Compound; Symmetry; Theory; Mixing energy relative to Bi₂O₂Se and Bi₂O₂Te in the I4/mmm structure [meV atom⁻¹]
Bi₈O₈Te₃Se; No. 12; r2SCAN+D4; 5.523